Computed values

Within PET-OMAD-S (machine-learned potential), Br₆GeNa₂Sr (R3, No. 146) is found to have a C44 of 9.90 GPa, a Hill-averaged Poisson ratio of 0.347, a v_L (polycrystal) of 2.928 km s⁻¹, a polycrystalline shear wave velocity of 1.418 km s⁻¹ and an elastic Debye temperature θ_D of 150.9 K.